Calculated properties

We ran r2SCAN+rVV10 on the Ru(0001)/w-AlN(0001)/Ru(0001) junction in short circuit (8 cation planes thick, hcp Ru strained to fit the film, abrupt single-domain model, with 1 N added for each outermost cation at its top interface, polarized away from the top interface, planes counted from the interface that the polarization points away from) (remark: not checked against measurements) and found that its out-of-plane polar cation–anion displacement δ_z in cation plane 7 is 0.59 Å and its out-of-plane polar cation–anion displacement δ_z in cation plane 8 is 0.63 Å.

We ran r2SCAN+rVV10 on a Pca2_1 Hf0.5Zr0.5O2(111) ferroelectric capacitor with Ir(111) electrodes under short-circuit boundary conditions (film thickness 10 cation planes, ordered cation arrangement, misfit strain taken up by fcc Ir, sharp interfaces, no domain walls, P measured from cubic fluorite and directed away from the interface at plane 1) (remark: not checked against measurements) and found that its out-of-plane polar cation–anion displacement δ_z in cation plane 7 is 0.17 Å, its out-of-plane polar cation–anion displacement δ_z in cation plane 8 is 0.17 Å, its out-of-plane polar cation–anion displacement δ_z in cation plane 9 is 0.17 Å and its out-of-plane polar cation–anion displacement δ_z in cation plane 10 is 0.23 Å.

When a shorted capacitor of wurtzite Al0.67Sc0.33N (0001) between Mo(110) electrodes (8 cation planes thick, ordered alloy with zigzag chains of the rarer cation, bcc Mo strained to fit the film, abrupt single-domain model, with Ta in place of the metal of the electrode's first plane at its top interface, polarized toward the top interface, planes counted from the interface that the polarization points away from) is calculated with r2SCAN+rVV10 (remark: not checked against measurements), the out-of-plane polar cation–anion displacement δ_z in cation plane 7 is 0.51 Å and the out-of-plane polar cation–anion displacement δ_z in cation plane 8 is 0.55 Å.

When (0001)-oriented wurtzite Al0.67Sc0.33N between shorted (001)-oriented palladium electrodes (8-cation-plane alloy film, zigzag-chain minority-cation order, Pd (fcc) strained to match, abrupt contacts, single-domain state, planes indexed from the contact P points away from) is calculated with r2SCAN+rVV10 (remark: not checked against measurements; the electrode is strained by up to 6.7%; an electrode reconstructed), the out-of-plane polar cation–anion displacement δ_z in cation plane 7 is 0.47 Å and the out-of-plane polar cation–anion displacement δ_z in cation plane 8 is 0.54 Å.